| formula | space group | case | method | remark | result |
|---|---|---|---|---|---|
| monoclinic HfO2 | #14 | hafnium-site iridium (Ir_Hf), charge -2, spin 1/2, about C1 symmetry, nucleus: O with 1 Ir at 1.93 Å and 2 Hf at 2.01 to 2.12 Å, 1.93 Å from the atom with the most spin | r2SCAN on HSE06 geometries | this charge is never the stable one | quadrupole coupling eQVzz/h of ¹⁷O -3.36 MHz; net spin on the atom (in its Voronoi cell) 0.100 electrons |
| theta-Al2O3 | #12 | nitrogen–hydrogen defect pair (N_O–H_i), charge -1, spin 1/2, on the O site with 3 Al at a mean 1.83 Å, about Cs symmetry, nucleus: O with 3 Al at 1.79 to 1.86 Å, 2.39 Å from the atom with the most spin, mean of 2 alike | r2SCAN on HSE06 geometries | this charge is never the stable one | quadrupole coupling eQVzz/h of ¹⁷O 2.79 MHz; net spin on the atom (in its Voronoi cell) 0.036 electrons |
| β-Ga2O3 | - | gallium-site rhodium (Rh_Ga), charge +1, spin 1/2, on the Ga site with 6 O at a mean 2.00 Å, about Cs symmetry, nucleus: O with 3 Ga at 1.90 to 2.13 Å and 1 Rh at 1.98 Å, 1.98 Å from the atom with the most spin | r2SCAN on HSE06 geometries | the sign means little, as η is near 1 | quadrupole coupling eQVzz/h of ¹⁷O 3.43 MHz |
| hexagonal La2O3 | P-3m1 | Zr on La's site next to interstitial O, charge +2, spin 1/2, about C1 symmetry, nucleus: O with 1 O at 1.33 Å, 1 Zr at 2.33 Å and 3 La at 2.57 to 2.97 Å, part of the defect and with the most spin | r2SCAN on HSE06 geometries | the sign means little, as η is near 1 | quadrupole coupling eQVzz/h of ¹⁷O 13.6 MHz |
| HfZrO4 | #7 | scandium–yttrium defect pair (Sc_Hf–Y_Hf), polar orthorhombic phase, Hf and Zr in alternate (001) planes, charge -1, spin 1/2, about C1 symmetry, nucleus: O with 1 Hf at 2.08 Å, 1 Sc at 2.19 Å, 1 Zr at 2.22 Å and 1 O at 2.33 Å, 2.33 Å from the atom with the most spin | r2SCAN on HSE06 geometries | this charge is never the stable one | quadrupole coupling eQVzz/h of ¹⁷O -5.79 MHz; net spin on the atom (in its Voronoi cell) 0.398 electrons |
| MgO | - | magnesium-site hafnium (Hf_Mg), charge +1, spin 1/2, about D4h symmetry, nucleus: O with 6 Mg at 2.08 to 2.11 Å, 4.71 Å from the atom with the most spin, mean of 8 alike | r2SCAN on HSE06 geometries | - | quadrupole coupling eQVzz/h of ¹⁷O 0.14 MHz; net spin on the atom (in its Voronoi cell) 0.001 electrons |
| rutile TiO2 | - | titanium-site yttrium (Y_Ti), charge 0, spin 1/2, about C1 symmetry, nucleus: O with 2 Ti at 1.89 to 1.90 Å and 1 Y at 2.18 Å, 2.67 Å from the atom with the most spin | r2SCAN on HSE06 geometries | - | quadrupole coupling eQVzz/h of ¹⁷O -1.40 MHz; net spin on the atom (in its Voronoi cell) 0.032 electrons |
| monoclinic ZrO2 | #14 | zirconium-site chromium (Cr_Zr), charge -2, spin 2, about C1 symmetry, nucleus: O with 3 Zr at 2.06 to 2.15 Å, 3.32 Å from the atom with the most spin | r2SCAN on HSE06 geometries | - | quadrupole coupling eQVzz/h of ¹⁷O -0.52 MHz; net spin on the atom (in its Voronoi cell) 0.016 electrons |
| HfSiO4 | I41/amd | F on O's site next to a vacancy of Hf, charge 0, spin 1/2, about C1 symmetry, nucleus: O with 1 Si at 1.63 Å and 2 Hf at 2.11 to 2.28 Å, 2.82 Å from the atom with the most spin | r2SCAN on HSE06 geometries | this charge is never the stable one | quadrupole coupling eQVzz/h of ¹⁷O 2.81 MHz; net spin on the atom (in its Voronoi cell) 0.028 electrons |
| α-quartz SiO2 | #154 | germanium–tin defect pair (Ge_Si–Sn_Si), charge -1, spin 1/2, about C1 symmetry, nucleus: O with 1 Si at 1.61 Å and 1 Ge at 1.75 Å, 3.33 Å from the atom with the most spin | r2SCAN on HSE06 geometries | a lower, rearranged state exists | quadrupole coupling eQVzz/h of ¹⁷O -6.15 MHz; net spin on the atom (in its Voronoi cell) 0.035 electrons |